Calculated properties

the study of a defect (r²SCAN, against HSE06's band edges) run on akimotoite (magnesium metasilicate) (R-3), interstitial F atom finished: formation energy of the defect with the Fermi level at mid-gap, under growth conditions that favour it = 4.14 eV, fluorine interstitial defect formation energy relative to the pure element, with the Fermi level at midgap = 0.77 eV